First-principles data

Compound	Case	Theory	Remark	Result
full-Heusler LuPd2Sn	r2SCAN structure	PBEsol + Boltzmann transport with a constant mean free path	the same calculation in r2SCAN missed its lab check	ordinary low-field Hall coefficient RH at 295 K (negative for electrons) 3.43 ×10⁻¹⁰ m³/C
In-Ga-Zn oxide (amorphous, 3:1:1 metal atomic ratio)	O atom (of a hydroxyl; neighbours Zn at 2.12 Å (which has 4 O), In at 2.22 Å (6 O), In at 2.23 Å (5 O); H at 0.975 Å; 0.97 Å from the defect) at interstitial H (charge +1; as a hydroxyl; nearest metals In at 2.5 Å, Zn at 2.6 Å, In at 2.8 Å, In at 2.8 Å and Zn at 2.8 Å), 1 eV broadening, energy scale calibrated to ZnO's measured peak	LAK with a full core hole on r²SCAN geometries	such values missed their lab check; a learned potential made the glass; includes a lasting rearrangement of the glass	O K-edge XANES onset energy at σ = 0.25 Mb 533.26 eV; O K-edge XAS centroid (528–548 eV) 539.56 eV; position of the 1st of 3 absorption peaks at the O K edge 535.5 eV; position of the 2nd of 3 oxygen K-edge absorption peaks 539.8 eV; O K-edge XAS peak energy E_peak (3rd of 3) 541.4 eV
gas-phase conversion of SiH4 to SiH3I via protonolysis by HI with release of H2	-	ωB97M-V//ωB97X-D3(BJ)	this method missed its lab check on activation energies	Δ‡H at 298 K (singlet PES, referenced to separated reactants) 159.8 kJ/mol
SiMe2(NMe2)2 adsorbed on fluorinated monoclinic HfO2(001), with 7.6 bridging F per nm²	coverage 0.95 per nm², intact	rev-vdW-DF2//r²SCAN+rVV10	not checked against measurements; one of several forms of this termination; the surface is metastable, as it has a lower form	energy of adsorption, negative when adsorption is favorable -1.05 eV
Sr4Ti3O10 in the Ruddlesden-Popper structure	(001) film at +1% biaxial strain, space group Fmm2	GGA-PBEsol	not checked against measurements; its symmetry isn't settled; a negative frequency is imaginary	min. optical phonon freq. at Γ (34 atoms/cell, no NAC) -20 1/cm; highest Γ-point optical phonon frequency (34-atom cell, without LO-TO splitting) 808 1/cm
clean (110)-oriented InP surface	reaction GaCH3(g) → GaCH3* (adsorption of a growth species), 1.47 nm² cell	r²SCAN+rVV10	not checked against measurements	Ead (< 0 for a bound adsorbate) -1.90 eV
InGaZnO4 (amorphous)	O atom (bonded to 1 In, 1 Ga and 1 Zn; 3.25 Å from the defect) at an O vacancy (charge 0; the missing O was bonded to 1 In, 1 Ga and 2 Zn; nearest metals Zn at 1.5 Å, Ga at 2.0 Å, Zn at 2.3 Å, In at 2.9 Å and Ga at 3.3 Å)	r²SCAN	such values missed their lab check; a learned potential made the glass	¹⁷O quadrupolar coupling constant C_Q 5.02 MHz; asymmetry parameter η of the electric field gradient tensor 0.57
electron-induced fragmentation of a free Ta(OH) molecule into a singly charged tantalum cation, neutral OH and 2 outgoing electrons	-	CCSD(T)//ωB97X-D3(BJ)	not checked against measurements; spin-contaminated; an atom's spin-orbit lowering may be too small	thermochemical threshold at 0 K 12.43 eV
Al(acac)(CH3) adsorbed on Pt(111)	acac: acetylacetonate	r²SCAN+rVV10//rev-vdW-DF2	the same calculation in rev-vdW-DF2 missed its lab check	formation energy referenced to solid Al and gas-phase CH4, H2O and H2 1.81 eV
surface reaction Al(CH3CH(CH2)CH3)(ads) + H(ads) → Al(ads) + CH3CH(CH3)CH3(ads) on IrAl(110) with Al/Ir termination	-	harmonic transition-state theory on r²SCAN+rVV10//rev-vdW-DF2	the same calculation in rev-vdW-DF2 missed its lab check on barriers	lg(kf/s⁻¹) at 200 °C, site-normalised, unit coverages -7.4; lg(kf/s⁻¹) at 300 °C, site-normalised, unit coverages -4.0; lg(kf/s⁻¹) at 400 °C, site-normalised, unit coverages -1.5; log₁₀(k_−1/s⁻¹), reverse step, per site with θ = 1 for each reacting adsorbate, T = 300 °C 3.6
bare (111)-oriented aluminum surface	C atom (bonded to 3 H and C) of intact adsorbed EtSH, coverage 0.91 per nm²	RPBE ΔSCF on r²SCAN+rVV10 geometries	not checked against measurements; the hole is probably overscreened in this small cell	core-level C 1s binding-energy shift (relative to C bonded to 3 H and C in gaseous EtSH, after adding the adsorbate-free surface's work function) -1.17 eV
(0001) face of beta-Si3N4 bearing 6.0 NH2 and 6.0 NH species per square nanometre	surface N atom (bonded to 2 Si, and to Zn of the adsorbate; 1.4 Å below the adsorbate-free surface's top heavy atom) beside the adsorbed product of the step N-H* + ZnEt2 → N-ZnEt* + C2H6, coverage 0.67 per nm²	r²SCAN+rVV10	the product may have lower forms	minimum N–Si bond length 1.68 Å; distance from N to its farthest bonded Si neighbor 1.69 Å; N–Zn(ads) bond length 1.93 Å